Calculated properties

tetragonal BaHfN2(001)/rhombohedral GaGeTe(0001) heterostructure | r2SCAN+rVV10 with HSE06 band edges | band offset VBM(film) − VBM(substrate): 0.23 eV | band offset CBM(film) − CBM(substrate): 1.57 eV
tetragonal MgGeP2(001)/tetragonal CdSnP2(100) heterostructure | HSE06 hybrid DFT (remark: not checked against measurements) | band offset VBM(film) − VBM(substrate): -0.29 eV | band offset CBM(film) − CBM(substrate): 0.59 eV
monoclinic Te2O5(001)/orthorhombic GdAlO3(110) heterostructure | r2SCAN+rVV10 with HSE06 band edges (remark: 4f levels left out) | band offset VBM(film) − VBM(substrate): -0.46 eV | band offset CBM(film) − CBM(substrate): -3.96 eV
tetragonal AgAlS2(110)/orthorhombic In4Se3(100) heterostructure | r2SCAN+rVV10 with HSE06 band edges | band offset VBM(film) − VBM(substrate): -1.39 eV | band offset CBM(film) − CBM(substrate): 1.18 eV